First-principles data

Task: estimate the r2SCAN+rVV10 result for the etch step Cl2(g) → Cl (on a further H) + Cl (on the site's own Ge and its neighbour Ge), with the surface's Ge-Ge (the named bond) and Ge-Ge and Ge-H parted, which frees HCl (the first reaction of Cl2 near the Ge-Ge back bond of (*Ge)(*GeH)GeCl2; once the site has reacted with 1 HCl) on Ge(110), with one H on each top Ge atom (1.36 nm² cell).
Answer: Cl···Cl separation in the transition state, a bond that is broken 2.15 Å and lower limit of the imaginary vibrational frequency at the transition state 101 cm^-1